First-principles data

Crystal	Symmetry	System	Functional	DOS near E_F (about ±0.4 eV) [states/eV per atom]	Total energy per atom referenced to zero strain [meV per atom]	Direction-averaged in-plane stress σ_ip (positive for tension) [GPa]
Ba2SrY3Ag3Sn3	Imm2	+1% biaxial strain in the (100) plane	HSE06	0.452	1.289	0.725